| formula | functional | remark | result |
|---|---|---|---|
| AlN(10-10) (P63mc)/SiB3(110) (Imma) interface | r²SCAN+rVV10 | - | work of separation 2.28 J/m²; shortest distance across 1.52 Å; interface dipole -0.848 eV |
| Fm-3m NdSb(100) on Fm-3m MgO(100) | r²SCAN+rVV10 | this method failed a lab check: work of separation | work of separation 0.506 J/m² |
| Ca3BiN(110) (Pm-3m)/CdS(11-20) (P63mc) interface | r²SCAN+rVV10 | - | work of separation 1.01 J/m²; shortest distance across 2.19 Å; interface dipole -2.37 eV |
| TiN(100) (Fm-3m)/TiAl3(001) (I4/mmm) interface, fit 2 | r²SCAN+rVV10 | - | work of separation 2.23 J/m²; shortest distance across 2.09 Å; contact potential -1.52 eV |
| Si(110) (Fd-3m)/Bi2Al4O9(010) (Pbam) interface | r²SCAN+rVV10 | - | work of separation 1.35 J/m²; shortest distance across 1.65 Å; interface dipole 1.81 eV |
| ZrO2(210) (Pca21)/BiO2(100) (C2/c) interface | r²SCAN+rVV10 | - | work of separation 1.17 J/m²; shortest distance across 2.07 Å; interface dipole 1.12 eV |
| BaF2(110) (Fm-3m)/SrBi2O4(100) (C2/m) interface | r²SCAN+rVV10 | - | work of separation 0.430 J/m²; shortest distance across 2.96 Å; interface dipole -0.336 eV |
| LaOCl(001) (P4/nmm)/PrOCl(001) (P4/nmm) interface | r²SCAN+rVV10 | - | work of separation 0.776 J/m²; shortest distance across 3.14 Å; interface dipole -0.112 eV |
| RuB2(110) (Pmmn)/MoO3(100) (Pnma) interface | r²SCAN+rVV10 | this method failed a lab check: work of separation | work of separation 1.61 J/m² |
| Ni(111) (Fm-3m)/NaBr(100) (Fm-3m) interface | r²SCAN+rVV10 | this method failed a lab check: work of separation | work of separation 0.521 J/m² |
| KCl(100) (Fm-3m)/CsGeI3(11-20) (R3m) interface | r²SCAN+rVV10 | - | work of separation 0.108 J/m²; shortest distance across 3.45 Å; interface dipole -0.211 eV |
| Fm-3m Ag(100) on Pm-3m BaNbO3(100) | r²SCAN+rVV10 | - | work of separation 1.29 J/m²; shortest distance across 2.52 Å; contact potential 1.83 eV |
| Fm-3m Ni(110) on Fm-3m Cu(110), fit 3 | r²SCAN+rVV10 | - | work of separation 4.82 J/m²; shortest distance across 2.43 Å; contact potential -0.210 eV |
| CaAg(010) (Cmcm)/AlN(10-10) (P63mc) interface | r²SCAN+rVV10 | this method failed a lab check: work of separation | work of separation 1.66 J/m² |
| MgCl2(0001) (P-3m1)/In2Se3(10-10) (P61) interface | r²SCAN+rVV10 | - | work of separation 0.150 J/m²; shortest distance across 3.52 Å; interface dipole -0.116 eV |
| Fm-3m NaCl(100) on Fm-3m SnTe(100) | r²SCAN+rVV10 | - | work of separation 0.242 J/m²; shortest distance across 3.42 Å; interface dipole -0.0425 eV |
| BeO(10-10) (P63mc)/GeSe(100) (Pnma) interface | r²SCAN+rVV10 | - | work of separation 0.419 J/m²; shortest distance across 2.82 Å; interface dipole 0.150 eV |
| Pm-3m KMgF3(100) on P4/nmm NaMgAs(001) | r²SCAN+rVV10 | - | work of separation 0.464 J/m²; shortest distance across 2.29 Å; interface dipole -0.263 eV |
| SrMoO4(001) (I41/a)/Cu3VSe4(100) (P-43m) interface | r²SCAN+rVV10 | - | work of separation 0.476 J/m²; shortest distance across 2.00 Å; interface dipole -0.148 eV |
| ScGe(001) (Cmcm)/AlN(10-10) (P63mc) interface | r²SCAN+rVV10 | this method failed a lab check: work of separation | work of separation 2.54 J/m² |
| CdF2(111) (Fm-3m)/Rb2Se(111) (Fm-3m) interface | r²SCAN+rVV10 | - | work of separation 0.278 J/m²; shortest distance across 2.72 Å; interface dipole 1.53 eV |
| YGa2(10-11) (P6/mmm)/KTaO3(110) (Pm-3m) interface | r²SCAN+rVV10 | this method failed a lab check: work of separation | work of separation 1.49 J/m² |
| TaN(10-10) (P-62m)/Si3N4(10-10) (P63/m) interface | r²SCAN+rVV10 | this method failed a lab check: work of separation | work of separation 4.25 J/m² |
| MgS(100) (Fm-3m)/BiGaO3(010) (Pcca) interface, fit 3 | r²SCAN+rVV10 | - | work of separation 0.247 J/m²; shortest distance across 3.38 Å; interface dipole 0.0538 eV |